According to PET-OMat-S (machine-learned potential), ZrRhPdPt (Pmmm) (remark: without LO-TO splitting) has a highest-frequency Γ mode without LO–TO splitting of 195 cm⁻¹.

At the PET-OMat-S (machine-learned potential) level, Sr2Ir4InGe3 (P-4m2) shows an enthalpy of formation of -0.52 eV atom⁻¹.

According to DFT (PBEsol), cubic CsPbCl3 (Pm-3m) (-3% biaxial strain in the (001) plane) has a frequency of the lowest Γ-point optical mode (negative values denote imaginary frequencies) of -33.76 cm⁻¹.

At the PET-OMat-S (machine-learned potential) level, Hf2 Rh2 Zn1 (P4/mbm) shows a K0 of 138 GPa.